- Cu_Co at the CSL interface between B20-type CoSi(001) and WC-type TaN(0001) with Ta termination of the TaN, one solute atom per 1.54 nm², matched at 8:21 surface cells, rotated by 0°, TaN strained by -0.5% and -1.5%: DFT (PBEsol) (remark: the same calculation in r2SCAN missed its lab check; an idealized interface, with no sites tried inside the TaN; the interface was relaxed in a higher electronic state; the conductor would break within itself first) free-surface minus interface segregation energy per solute atom (Rice-Wang, negative = embrittling), with the solute on the TaN fracture surface 0.82 eV
- amorphous multicomponent oxide with In, Ga and Zn cations in a mole ratio of 5:1:6, In atom (with a share of the trapped electrons; neighbours O at 2.05, 2.18 and 2.21 Å; nearest metal In at 2.90 Å; 2.69 Å from the defect) at an O vacancy holding one H (charge -1; as H on metal; the missing O was bonded to 1 In and 2 Zn; nearest metals Zn at 1.9 Å, Zn at 2.0 Å, In at 2.4 Å, In at 2.7 Å and Zn at 2.8 Å): DFT (r2SCAN) (remark: a learned potential made the glass; metals trap two of the electrons, and in HSE06 such forms are almost never as stable as charge +1) increase in s-electron count within the atomic sphere relative to the same atom without the defect 0.17
- 4H-silicon carbide, Ir_Si center, 4H polytype, charge -2, spin 3/2, on the hexagonal site of Si, about C3v symmetry, nucleus: C with 4 Si at 1.87 to 1.90 Å, 4.8 Å from the atom with the most spin, mean of 3 alike: DD-PBE0 on HSE06 geometries ¹³C Fermi contact term a 4.08 MHz, ¹³C anisotropic hyperfine parameter b (A∥ = a + 2b) 0.38 MHz, net unpaired spin inside the atomic Voronoi polyhedron 0.011 electrons
- interstitial O near the interface of SiO2 on the polar faces of 4H-SiC, 2.0 Å into the amorphous SiO2 from interface 2, the C face, (000-1), of 4H-SiC against SiO2, bonded to 1 O + 1 Si at charge 0, bonded to 2 Si at charge -2: hybrid DFT (HSE06) (remark: one site in one model; its rebonding leaves an atom further out short of a bond; its depth differs with its charge; this method missed its lab check) 0/-1 trap level above the valence band edge of 4H-SiC 1.19 eV, ε(0/-1) relative to the conduction band minimum of 4H-SiC, measured downward 1.95 eV, thermodynamic charge-state transition energy (0/-1) measured from the valence band top of amorphous SiO2 3.46 eV, depth of the (0/-1) defect level below the conduction band edge of amorphous SiO2 4.01 eV
- hexagonal La2O3 [P-3m1], Co on La's site, net spin 3 μB at charge -1 and 2 μB at charge -2, in a metastable form at charge -1: DFT (r2SCAN) (remark: it has rearranged away from the named sites; a real capture probably passes through an excited state; such barriers missed their lab check, and real ones can be far lower) classical thermal barrier for electron capture from the 1D configuration-coordinate model, starting charge state -1 0.10 eV, nonradiative electron capture barrier in the Marcus approximation, charge state -1 before capture 0.07 eV
- gaseous ZrCl3(NEt2), name: trichloro(diethylamido)zirconium: G0W0@ωB97X-D3(BJ)//ωB97X-D3(BJ) (remark: not checked against measurements) EB of occupied level 13 (numbered from the HOMO, degenerate levels grouped) 19.4 eV, EB of occupied level 14 (numbered from the HOMO, degenerate levels grouped) 21.6 eV, EB of occupied level 15 (numbered from the HOMO, degenerate levels grouped) 23.4 eV, EB of occupied level 16 (numbered from the HOMO, degenerate levels grouped) 24.2 eV, EB of occupied level 17 (numbered from the HOMO, degenerate levels grouped) 24.9 eV, EB of occupied level 18 (numbered from the HOMO, degenerate levels grouped) 28.0 eV
- the gas-phase protolysis ReCl5 + CH3CH(CH3)OH → Re(CH3CH(CH3)O)Cl4 + HCl: ωB97X-D3(BJ) length of the reacting Re–Cl bond in the first reactant 2.29 Å, Mayer's bond order for the reacting rhenium-chlorine bond in the first-listed reactant 1.04, Hirshfeld charge of Re in the first reactant 0.46 e, length of the reacting H–O bond in the second reactant 0.96 Å, Mayer bond index for the H-O bond that reacts in the second reactant 0.98
- wurtzite aluminum nitride, (H_i + Zr_Al) complex, charge +1, spin 1/2, about Cs symmetry: PBEsol on HSE06 geometries (remark: this charge is never the stable one) total spin population on the Al atoms 0.09 electrons, total spin population on the H atoms 0.44 electrons, total spin population on the N atoms 0.45 electrons, total spin population on the Zr atoms 0.03 electrons
- Si–F bond cleavage in Si(OH)3-F via acid hydrolysis with H3O⁺ in water, no further explicit waters, etchant at 1 mol/L, associative path: ωB97M-V/C-PCM//B3LYP-D4 (remark: this method missed its lab check; with so few waters the barrier may be far off) activation free energy at 25 °C (largest rise from the reactants or any earlier minimum) 128.9 kJ/mol, log10(k_Eyring/s⁻¹) per bond at 25 °C with 1 mol/L etchant -9.8
- isolated slab with 6 metal-atom layers built from bulk antipolar Pbca HfO2 in the (001) orientation, indexed on a 10.0 × 5.2 × 5.0 Å cell, bare, doped with 2 La for Hf and 1 O vacancy per 52 Å² cell, dopants in the second cation layer: r²SCAN+rVV10 (remark: this method missed its lab check; includes a lasting rearrangement of the host) segregation energy relative to the film center (negative if favorable) -0.450 eV per La
- substitutional Ir at the Rh site 2.3 Å below the Al/Rh-terminated RhAl(110) surface: BEEF-vdW on rescaled rev-vdW-DF2 geometries (remark: the same calculation in rev-vdW-DF2 missed its lab check on pure metals; reference state: run without spin, though it may be magnetic) impurity segregation energy, E(this site) − E(same site type 4.3 Å deep) 0.04 eV
- Si0.5Ge0.5(100)-(2×1) slab whose dimer atoms each carry one H, Cl atom (in Cl3In; bonded to In; one of 2 alike) of reacted InCl3 (inserted into a surface Ge-Si bond), coverage 0.82 per nm²: r²SCAN+rVV10 (remark: one random arrangement of the alloy; other products may be lower) d(Cl–In) 2.35 Å, z coordinate relative to the highest non-hydrogen atom of the slab without adsorbate 3.5 Å
- GaN(0001) with three Cl for every four top Ga atoms, one impact of a neutral 15 eV Ar atom, incident along the normal, aimed at a point 0.1 Å from the highest atom, which is Cl, on a line that passes 0.13 Å from Cl 2.1 Å above the top and 0.40 Å from Ga at the top, slab at 0 K, depths below the host's highest atom, negative above it: r²SCAN molecular dynamics (remark: the total energy wasn't well conserved; one trajectory, not a mean) projectile KE after 76.6 fs 2.03 eV, projectile KE after 95.7 fs 2.07 eV, projectile KE after 115.4 fs 2.06 eV
- SiH3Cl(ads) → SiH3(ads) + Cl(ads) on Si-terminated NbSi2(10-12), CH3O-precovered at 7.8 nm⁻², 1.53 nm² cell: harmonic transition-state theory on optB88-vdW//rev-vdW-DF2 (remark: the same calculation in rev-vdW-DF2 missed its lab check on clean surfaces' barriers; the saddle has no imaginary mode on a rigid slab; the surface itself rearranges; the layer rearranges into a higher form than its reference, and a lower one may exist; the barrier may be too low, as DFT didn't follow the whole path) log10(reaction probability per collision from the gas) at 300 °C, site blocking by the layer ignored -19.7
- bixbyite In2O3 [Ia-3], interstitial F, net spin 2 μB at charge +1 and 1 μB at charge 0: DD-r²SCAN + one-dimensional multiphonon theory with HSE06 coupling (remark: the same atoms are lower as another defect; from an extrapolated curve; other routes probably dominate; such values missed their lab check badly, and real capture can be far faster) direct non-radiative multiphonon capture cross-section for electrons at room temperature, defect initially in charge state +1 6.4e-21 cm²
- amorphous multicomponent oxide with In, Ga and Zn cations in a mole ratio of 2:1:3, H on metal at an O vacancy holding one H (charge -1; with two electrons trapped on metals): DFT (r2SCAN) (remark: such values missed their lab check, which had only other elements; a learned potential made the glass; most sites may ionize in a larger cell; some sites aren't minima in HSE06; some sites include a lasting rearrangement of the glass; most sites are probably less stable than at charge +1) average absolute quadrupolar coupling constant C_Q of H-2, 5 sites bonded to 2 Zn 0.050 MHz
- zinc-blende gallium arsenide, Pd_i center, in the lowest form on its migration path: DFT (PBEsol) (remark: a rival form or path lies close; the same calculation in r2SCAN missed its lab check) lowest principal elastic dipole moment at charge 0 (positive sign: defect expands the lattice) 5.0 eV, median of the three elastic dipole tensor eigenvalues for the defect with charge 0 (positive when the crystal tends to expand) 6.5 eV, largest eigenvalue of the defect force-dipole tensor at charge 0 (positive when the defect expands the lattice) 6.5 eV
- polar orthorhombic Hf0.25Zr0.75O2 (space group 29) with a cation-site Si fraction of 3.12%, stress-free, one quasi-random Zr24Hf7SiO64 cell, single domain, axis 1 the long one and 3 along the polarization as counted from fluorite: DFT (r2SCAN) (remark: not checked against measurements) elastic constant C44 79 GPa, elastic constant C55 67 GPa, elastic constant C66 107 GPa
- the reaction CH3N(CH3)CH2CH2NCH2* → CH3N(CH3)CH2CH2NCH* + H* on Al-terminated Ni2Al3(10-11): RPBE//rev-vdW-DF2 (remark: not checked against measurements) reaction energy for separately adsorbed reactants and products -0.04 eV
- low quartz (silica), (O_i + Zr_Si) complex, in its lowest form at each charge: hybrid DFT (HSE06) (remark: the supercell may bias an open shell's anisotropy; not checked against measurements) gradient of formation energy against tensile biaxial strain, (001) plane, charge -1, p-type limit (EF at VBM) -122 meV/%, strain derivative of the defect formation energy for uniaxial stress along [100] (tensile strain positive), charge state -1, EF at the VBM, minimum over defect orientations -93 meV/%, maximum strain derivative of the defect formation energy over orientations, uniaxial tension along [100], charge state -1, Fermi level at the VBM -14 meV/%
- amorphous multicomponent oxide with In, Ga and Zn cations in a mole ratio of 1:3:6, O atom (bonded to 4 Zn; 3.07 Å from the defect) at an O vacancy with one H 4.2 Å away (charge -1; as H on metal; the missing O was bonded to 1 Ga and 3 Zn; the metals nearest to the vacant site are Zn at 1.4 Å, Zn at 1.4 Å, Zn at 1.6 Å, Zn at 3.4 Å and Zn at 3.4 Å): LAK on r²SCAN geometries (remark: such values missed their lab check; a learned potential made the glass; metals trap two of the electrons, and in HSE06 such forms are almost never as stable as charge +1; the sign means little, as η is near 1) NQCC C_Q for ¹⁷O 2.03 MHz
- otherwise H-covered Si(110), band of the Si-H stretch of SiH bonded to three Si (4 modes per cell) at the reacting site after the step SnCl4(g) → SnCl3* + Cl* (at two bonded surface atoms (bare Si and bare Si)), 1.3 nm² cell: r²SCAN+rVV10 (remark: the product may have lower forms) mean length of the bonds involved in the stretch 1.488 Å, longitudinal Cartesian force constant between the bonded atoms 16.4 eV/Å²
- non-crystalline La2Si2O7, reaction Si-O + NH3 → Si-NH2 + H-O of one molecule with one Si-O bond, at one 1.64 Å bond picked for a low product, with the attacked Si bonded to 4 O, and the leaving O to 1 Si and 2 La at angles of 86° and 165° to the bond: PBE0-D3(BJ) on r²SCAN+rVV10 geometries (remark: not checked against measurements; a learned potential made the glass; other bonds change too; the search is unsure in glasses with a metal) insertion energy of the intact molecule from the gas phase to a site beside the bond in the empty glass -1.15 eV
- amorphous Ga-Zn mixed oxide with a molar Ga-to-Zn ratio of 5:1, O atom (bonded to 2 Ga and 2 Zn; 3.89 Å from the defect) at an O vacancy with one H 2.0 Å away (charge -1; as H on metal; the missing O was bonded to 3 Ga; the metals nearest to the vacant site are Ga at 1.2 Å, Ga at 1.5 Å, Ga at 2.9 Å, Ga at 3.3 Å and Ga at 3.5 Å): DFT (r2SCAN) (remark: such values missed their lab check; a learned potential made the glass; metals trap two of the electrons; includes a lasting rearrangement of the glass) NQCC C_Q for ¹⁷O 4.54 MHz, EFG asymmetry parameter η 0.70